Computed values

Task: estimate the r2SCAN+rVV10 result for a full inhibitor layer of (dimethylamino)trimethylsilane (bound by SiMe3(NMe2) + H* → SiC3H9* + C2H7N) on hydroxylated monoclinic HfO2(-111), with 2.3 terminal OH and 2.3 bridging OH per nm² (1.31 nm² cell, 3.1 molecules per nm²).
Answer: mean surface-adsorbate Si-O bond length 1.64 Å, mean Bader charge of the largest adsorbed fragment of a molecule 0.83 e and change in surface dipole moment per simulation cell from the uninhibited surface (positive when its positive end faces outward) 0.37 e Å

Q: What does r2SCAN+rVV10 give for an inhibitor layer of (dimethylamino)trimethylsilane (bound by SiMe3(NMe2) + H* → SiC3H9* + C2H7N) on Si0.5Ge0.5(100), with OH on each dimer's Si and H on its Ge, on alternate sides of the row (1.22 nm² cell, 0.8 molecules per nm²)?
A: The mean surface-adsorbate Si-O bond length is 1.64 Å, the mean Bader charge of the largest adsorbed fragment of a molecule is 0.85 e and the change in surface dipole moment per simulation cell from the uninhibited surface (positive when its positive end faces outward) is 0.03 e Å.